DFT results

* iodine–hafnium neutral-atom pair in isolation, vs. Ecm, classical scattering on the repulsive part of V(r), lowest state found: scalar-relativistic LDA (remark: not checked against measurements) momentum-transfer cross section (at 100 eV) 5.77 Å², momentum-transfer cross section (at 300 eV) 3.68 Å², momentum-transfer cross section (at 1000 eV) 2.08 Å², momentum-transfer cross section (at 3000 eV) 1.17 Å²
* sodium–germanium neutral-atom pair in isolation, vs. Ecm, classical scattering on the repulsive part of V(r), lowest state found: scalar-relativistic Hartree-Fock (remark: not checked against measurements) momentum-transfer cross section (at 100 eV) 2.89 Å², momentum-transfer cross section (at 300 eV) 1.71 Å², momentum-transfer cross section (at 1000 eV) 0.819 Å², momentum-transfer cross section (at 3000 eV) 0.372 Å²
* platinum–lead neutral-atom pair in isolation, vs. Ecm, classical scattering on the repulsive part of V(r), lowest state found: scalar-relativistic ωB97M-V (remark: not checked against measurements) momentum-transfer cross section (at 100 eV) 6.12 Å², momentum-transfer cross section (at 300 eV) 4.09 Å², momentum-transfer cross section (at 1000 eV) 2.41 Å², momentum-transfer cross section (at 3000 eV) 1.39 Å²
* manganese–platinum neutral-atom pair in isolation, vs. Ecm, classical scattering on the repulsive part of V(r), lowest state found: scalar-relativistic CCSD(T) (remark: not checked against measurements; less sure, as one determinant describes the pair poorly) momentum-transfer cross section (at 100 eV) 4.19 Å²
* iodine–rhenium neutral-atom pair in isolation, vs. Ecm, classical scattering on the repulsive part of V(r), lowest state found: scalar-relativistic ωB97M-V (remark: not checked against measurements) momentum-transfer cross section (at 100 eV) 5.87 Å², momentum-transfer cross section (at 300 eV) 3.80 Å², momentum-transfer cross section (at 1000 eV) 2.16 Å², momentum-transfer cross section (at 3000 eV) 1.22 Å²
* an isolated pair of neutral Zr and Pd atoms, lowest electronic state found, classical scattering by the repulsive part of the potential, by centre-of-mass energy: scalar-relativistic MP2 (remark: not checked against measurements) momentum-transfer cross section (at 100 eV) 4.56 Å², momentum-transfer cross section (at 300 eV) 3.03 Å², momentum-transfer cross section (at 1000 eV) 1.77 Å², momentum-transfer cross section (at 3000 eV) 0.943 Å²
* free pair of neutral niobium atoms, vs. Ecm, classical scattering on the repulsive part of V(r), lowest state found: scalar-relativistic PBE0 (remark: not checked against measurements) momentum-transfer cross section (at 100 eV) 4.42 Å², momentum-transfer cross section (at 300 eV) 2.98 Å², momentum-transfer cross section (at 1000 eV) 1.71 Å², momentum-transfer cross section (at 3000 eV) 0.891 Å²
* tungsten–mercury neutral-atom pair in isolation, vs. Ecm, classical scattering on the repulsive part of V(r), lowest state found: scalar-relativistic CCSD(T) (remark: not checked against measurements; less sure, as one determinant describes the pair poorly) momentum-transfer cross section (at 100 eV) 5.76 Å², momentum-transfer cross section (at 300 eV) 3.77 Å²
* molybdenum–barium neutral-atom pair in isolation, vs. Ecm, classical scattering on the repulsive part of V(r), lowest state found: scalar-relativistic ωB97M-V (remark: not checked against measurements) momentum-transfer cross section (at 100 eV) 5.50 Å², momentum-transfer cross section (at 300 eV) 3.54 Å², momentum-transfer cross section (at 1000 eV) 1.96 Å², momentum-transfer cross section (at 3000 eV) 1.06 Å²
* an isolated pair of neutral Mg and Ni atoms, lowest electronic state found, classical scattering by the repulsive part of the potential, by centre-of-mass energy: scalar-relativistic r2SCAN (remark: not checked against measurements) momentum-transfer cross section (at 100 eV) 2.76 Å², momentum-transfer cross section (at 300 eV) 1.64 Å², momentum-transfer cross section (at 1000 eV) 0.780 Å², momentum-transfer cross section (at 3000 eV) 0.358 Å²
* lanthanum–bismuth neutral-atom pair in isolation, vs. Ecm, classical scattering on the repulsive part of V(r), lowest state found: scalar-relativistic ωB97M-V (remark: not checked against measurements) momentum-transfer cross section (at 100 eV) 6.69 Å², momentum-transfer cross section (at 300 eV) 4.21 Å², momentum-transfer cross section (at 1000 eV) 2.40 Å², momentum-transfer cross section (at 3000 eV) 1.33 Å²
* neon–osmium neutral-atom pair in isolation, vs. Ecm, classical scattering on the repulsive part of V(r), lowest state found: scalar-relativistic LDA (remark: not checked against measurements) momentum-transfer cross section (at 100 eV) 3.28 Å², momentum-transfer cross section (at 300 eV) 1.99 Å², momentum-transfer cross section (at 1000 eV) 1.05 Å², momentum-transfer cross section (at 3000 eV) 0.525 Å²
* nickel–molybdenum neutral-atom pair in isolation, vs. Ecm, classical scattering on the repulsive part of V(r), lowest state found: scalar-relativistic CCSD(T) (remark: not checked against measurements; a point of its curve is missing; less sure, as one determinant describes the pair poorly) momentum-transfer cross section (at 1000 eV) 1.36 Å², momentum-transfer cross section (at 3000 eV) 0.735 Å²
* an isolated pair of neutral Kr and Rh atoms, lowest electronic state found, classical scattering by the repulsive part of the potential, by centre-of-mass energy: scalar-relativistic LDA (remark: not checked against measurements) momentum-transfer cross section (at 100 eV) 4.57 Å², momentum-transfer cross section (at 300 eV) 2.97 Å², momentum-transfer cross section (at 1000 eV) 1.66 Å², momentum-transfer cross section (at 3000 eV) 0.866 Å²
* hydrogen–barium neutral-atom pair in isolation, vs. Ecm, classical scattering on the repulsive part of V(r), lowest state found: scalar-relativistic r2SCAN (remark: not checked against measurements) momentum-transfer cross section (at 100 eV) 1.40 Å², momentum-transfer cross section (at 300 eV) 0.628 Å², momentum-transfer cross section (at 1000 eV) 0.224 Å², momentum-transfer cross section (at 3000 eV) 0.0728 Å²
* neon–gold neutral-atom pair in isolation, vs. Ecm, classical scattering on the repulsive part of V(r), lowest state found: scalar-relativistic LDA (remark: not checked against measurements) momentum-transfer cross section (at 100 eV) 3.50 Å², momentum-transfer cross section (at 300 eV) 2.13 Å², momentum-transfer cross section (at 1000 eV) 1.10 Å², momentum-transfer cross section (at 3000 eV) 0.547 Å²
* free pair of neutral potassium atoms, vs. Ecm, classical scattering on the repulsive part of V(r), lowest state found: scalar-relativistic CCSD(T) (remark: not checked against measurements) momentum-transfer cross section (at 100 eV) 3.88 Å², momentum-transfer cross section (at 300 eV) 2.09 Å², momentum-transfer cross section (at 1000 eV) 0.940 Å², momentum-transfer cross section (at 3000 eV) 0.407 Å²
* an isolated pair of neutral Zn and Hg atoms, lowest electronic state found, classical scattering by the repulsive part of the potential, by centre-of-mass energy: scalar-relativistic ωB97M-V (remark: not checked against measurements) momentum-transfer cross section (at 100 eV) 4.80 Å², momentum-transfer cross section (at 300 eV) 3.07 Å², momentum-transfer cross section (at 1000 eV) 1.72 Å², momentum-transfer cross section (at 3000 eV) 0.957 Å²
* carbon–antimony neutral-atom pair in isolation, vs. Ecm, classical scattering on the repulsive part of V(r), lowest state found: scalar-relativistic r2SCAN (remark: not checked against measurements) momentum-transfer cross section (at 100 eV) 2.87 Å², momentum-transfer cross section (at 300 eV) 1.62 Å², momentum-transfer cross section (at 1000 eV) 0.775 Å², momentum-transfer cross section (at 3000 eV) 0.335 Å²
* lithium–tantalum neutral-atom pair in isolation, vs. Ecm, classical scattering on the repulsive part of V(r), lowest state found: scalar-relativistic PBE0 (remark: not checked against measurements) momentum-transfer cross section (at 100 eV) 2.10 Å², momentum-transfer cross section (at 300 eV) 1.13 Å², momentum-transfer cross section (at 1000 eV) 0.511 Å², momentum-transfer cross section (at 3000 eV) 0.216 Å²
* sulfur–rhenium neutral-atom pair in isolation, vs. Ecm, classical scattering on the repulsive part of V(r), lowest state found: scalar-relativistic PBE0 (remark: not checked against measurements) momentum-transfer cross section (at 100 eV) 4.01 Å², momentum-transfer cross section (at 300 eV) 2.52 Å², momentum-transfer cross section (at 1000 eV) 1.34 Å², momentum-transfer cross section (at 3000 eV) 0.690 Å²
* hydrogen–boron neutral-atom pair in isolation, vs. Ecm, classical scattering on the repulsive part of V(r), lowest state found: scalar-relativistic r2SCAN (remark: not checked against measurements) momentum-transfer cross section (at 100 eV) 0.352 Å², momentum-transfer cross section (at 300 eV) 0.108 Å², momentum-transfer cross section (at 1000 eV) 0.0222 Å²
* an isolated pair of neutral Xe and Ta atoms, lowest electronic state found, classical scattering by the repulsive part of the potential, by centre-of-mass energy: scalar-relativistic LDA (remark: not checked against measurements) momentum-transfer cross section (at 100 eV) 5.92 Å², momentum-transfer cross section (at 300 eV) 3.76 Å², momentum-transfer cross section (at 1000 eV) 2.12 Å², momentum-transfer cross section (at 3000 eV) 1.19 Å²
* carbon–magnesium neutral-atom pair in isolation, vs. Ecm, classical scattering on the repulsive part of V(r), lowest state found: scalar-relativistic PBE0 (remark: not checked against measurements) momentum-transfer cross section (at 100 eV) 1.69 Å², momentum-transfer cross section (at 300 eV) 0.829 Å², momentum-transfer cross section (at 1000 eV) 0.338 Å², momentum-transfer cross section (at 3000 eV) 0.116 Å²
* palladium–silver neutral-atom pair in isolation, vs. Ecm, classical scattering on the repulsive part of V(r), lowest state found: scalar-relativistic MP2 (remark: not checked against measurements; less sure, as one determinant describes the pair poorly) momentum-transfer cross section (at 100 eV) 5.11 Å²
* strontium–iodine neutral-atom pair in isolation, vs. Ecm, classical scattering on the repulsive part of V(r), lowest state found: scalar-relativistic PBE0 (remark: not checked against measurements) momentum-transfer cross section (at 100 eV) 5.95 Å², momentum-transfer cross section (at 300 eV) 3.55 Å², momentum-transfer cross section (at 1000 eV) 1.89 Å², momentum-transfer cross section (at 3000 eV) 0.998 Å²
* silicon–lead neutral-atom pair in isolation, vs. Ecm, classical scattering on the repulsive part of V(r), lowest state found: scalar-relativistic PBE0 (remark: not checked against measurements) momentum-transfer cross section (at 100 eV) 4.22 Å², momentum-transfer cross section (at 300 eV) 2.61 Å², momentum-transfer cross section (at 1000 eV) 1.39 Å², momentum-transfer cross section (at 3000 eV) 0.697 Å²
* an isolated pair of neutral Be and Sn atoms, lowest electronic state found, classical scattering by the repulsive part of the potential, by centre-of-mass energy: scalar-relativistic r2SCAN (remark: not checked against measurements) momentum-transfer cross section (at 100 eV) 2.48 Å², momentum-transfer cross section (at 300 eV) 1.35 Å², momentum-transfer cross section (at 1000 eV) 0.591 Å², momentum-transfer cross section (at 3000 eV) 0.245 Å²
* sodium–rubidium neutral-atom pair in isolation, vs. Ecm, classical scattering on the repulsive part of V(r), lowest state found: scalar-relativistic CCSD(T) (remark: not checked against measurements) momentum-transfer cross section (at 100 eV) 3.43 Å², momentum-transfer cross section (at 300 eV) 1.88 Å², momentum-transfer cross section (at 1000 eV) 0.925 Å², momentum-transfer cross section (at 3000 eV) 0.416 Å²
* helium–arsenic neutral-atom pair in isolation, vs. Ecm, classical scattering on the repulsive part of V(r), lowest state found: scalar-relativistic PBE0 (remark: not checked against measurements) momentum-transfer cross section (at 100 eV) 1.37 Å², momentum-transfer cross section (at 300 eV) 0.659 Å², momentum-transfer cross section (at 1000 eV) 0.247 Å², momentum-transfer cross section (at 3000 eV) 0.0892 Å²
* iron–cobalt neutral-atom pair in isolation, vs. Ecm, classical scattering on the repulsive part of V(r), lowest state found: scalar-relativistic MP2 (remark: not checked against measurements; less sure, as one determinant describes the pair poorly; far from CCSD(T), as second order isn't enough) momentum-transfer cross section (at 100 eV) 2.93 Å², momentum-transfer cross section (at 300 eV) 1.89 Å², momentum-transfer cross section (at 1000 eV) 1.03 Å², momentum-transfer cross section (at 3000 eV) 0.551 Å²
* cobalt–osmium neutral-atom pair in isolation, vs. Ecm, classical scattering on the repulsive part of V(r), lowest state found: scalar-relativistic PBE0 (remark: not checked against measurements) momentum-transfer cross section (at 100 eV) 3.96 Å², momentum-transfer cross section (at 300 eV) 2.65 Å², momentum-transfer cross section (at 1000 eV) 1.56 Å², momentum-transfer cross section (at 3000 eV) 0.881 Å²